Computed values

formula & space group & system & method & remark & zirconium-91 principal hyperfine coupling (smallest in magnitude) [MHz] & ⁹¹Zr principal hyperfine coupling constant of intermediate magnitude [MHz] & ⁹¹Zr principal hyperfine coupling constant of largest magnitude [MHz] \\
\hline
zirconium silicate (ZrSiO$_{4}$) & I4$_{1}$/amd, #141 & F$_{\mathrm{O}}$-V$_{\mathrm{O}}$ associate, charge 0, spin 1/2, about Cs symmetry, nucleus: Zr with 7 O at 2.10 to 2.29 Å, 3.01 Å from the atom with the most spin & hybrid DFT (HSE06) & hardly checked against measurements for such a metal; this charge is never the stable one; much of the isotropic part may be the PAW potential's error; the isotropic part is numerically unsure by about 3 MHz; the orbital term is left out, and may be large; the isotropic part lacks core polarization & -15.4 & -17.1 & -27.1 \\
monoclinic ZrO2 & P21/c & vanadium (V, which isn't a vacancy) on Zr's site, charge -1, spin 1, about C1 symmetry, nucleus: Zr with 7 O at 2.08 to 2.27 Å, 3.42 Å from the atom with the most spin & hybrid DFT (HSE06) & hardly checked against measurements for such a metal; the isotropic part is numerically unsure by about 3 MHz; the isotropic part lacks core polarization & -1.91 & -2.16 & -2.86 \\
ordered Hf$_{0.5}$Zr$_{0.5}$O$_{2}$ & Pc, #7 & La$_{\mathrm{Zr}}$-Y$_{\mathrm{Hf}}$ associate, polar orthorhombic phase, Hf and Zr in alternate (001) planes, charge -1, spin 1/2, about C1 symmetry, nucleus: Zr with 7 O at 2.03 to 2.31 Å, 2.13 Å from the atom with the most spin & hybrid DFT (HSE06) & this charge is never the stable one; the isotropic part is numerically unsure by about 3 MHz; the isotropic part lacks core polarization & 13.5 & 15.9 & 17.0 \\